| Crystal | Symmetry | Case | Method | Remark | Defect formation energy [eV] |
|---|---|---|---|---|---|
| GeSi2 | C2/m | neutral germanium vacancy, 36-atom cell, Ge-rich | MACE-MPA-0 (machine-learned potential) | - | 2.5 |
| Au2S3I | R-3m | neutral Au vacancy (6-fold site), 24-atom cell, from the pure elements | DFT (PBE) | doubtful: it includes the strain energy of another functional's geometry | 0.1 |
| Zn2HgSeTe2 | P3m1 | neutral Zn-on-Hg antisite, 24-atom cell, from the pure elements | revPBE | doubtful: it includes the strain energy of another functional's geometry | -0.8 |
| ordered Ge0.4Si0.6 | C2/m | neutral germanium vacancy (next to 4 Ge), 30-atom cell, Si-rich | DFT-LDA | doubtful: it includes the strain energy of another functional's geometry | 2.5 |
| MgAl2 | Cmmm | neutral aluminum vacancy (site 3 of 3), 36-atom cell, Mg-rich | r²SCAN+rVV10 | doubtful: it includes the strain energy of another functional's geometry | 0.9 |
| NbSiC2 | P63mc | neutral niobium vacancy, 32-atom cell, from the pure elements | DFT (PBE) | - | 3.4 |
| Ni3AgCu2Sn2 | Cmmm | neutral tin-on-copper antisite (next to 8 Ni and 4 Sn), 32-atom cell, from the pure elements | PET-OMAD-S (machine-learned potential) | - | 0.9 |
| ordered W0.5Mo0.5S2 | P-6m2 | neutral interstitial sulfur, 24-atom cell, from the pure elements | DFT (r2SCAN) | doubtful: it includes the strain energy of another functional's geometry | 3.1 |
| MnTiSe3 | P1 | neutral titanium vacancy, 30-atom cell, from the pure elements | r²SCAN+rVV10 | - | 3.2 |
| TiNbCo4 | F-43m | neutral Ti vacancy, 24-atom cell, from the pure elements | SevenNet-0 (machine-learned potential) | - | 2.7 |
| ordered In0.5Ga0.5S | P-6m2 | neutral indium vacancy, 32-atom cell, from the pure elements | DFT-LDA | doubtful: it includes the strain energy of another functional's geometry | 2.9 |
| TiNb4CN4 | C2/m | neutral niobium vacancy (next to 2 C and 4 N), 30-atom cell, from the pure elements | PET-OMat-S (machine-learned potential) | - | 1.3 |
| TiNbRu4Al2 | R-3m | neutral ruthenium-on-aluminum antisite, 32-atom cell, from the pure elements | rev-vdW-DF2 | doubtful: it includes the strain energy of another functional's geometry | 2.5 |
| AlF3 (aluminium fluoride) | Cmcm | neutral aluminum vacancy (site 2 of 2), 24-atom cell, F-rich | PBE+D3(BJ) | doubtful: it includes the strain energy of another functional's geometry | 3.1 |
| ordered Ge0.5Si0.5O2 | C2221 | neutral lithium at an interstitial site, 24-atom cell, from the pure elements | DFT-LDA | doubtful: it includes the strain energy of another functional's geometry | -0.9 |
| InGaZnO4 (IGZO) | Imma | neutral oxygen vacancy (next to 2 Ga, 1 In and 1 Zn), 28-atom cell, from the pure elements | DFT (r2SCAN) | - | 4.7 |